Simulation summary

| compound | symmetry | case | method | result |
|---|---|---|---|---|
| LiAt (lithium astatide) | F$\bar{4}$3m | type: rock salt | the RPA on a second structure type (on r2SCAN's orbitals) | random phase approximation (RPA) energy difference, rocksalt (RS) minus this structure 1 meV per atom; absolute RPA energy difference from the rock-salt structure 1 meV per atom |
| MgPo (magnesium polonide) | P6$_{3}$mc | type: rock salt | the RPA on a second structure type (on r2SCAN's orbitals) | random phase approximation (RPA) energy difference, rocksalt (RS) minus this structure 37 meV per atom |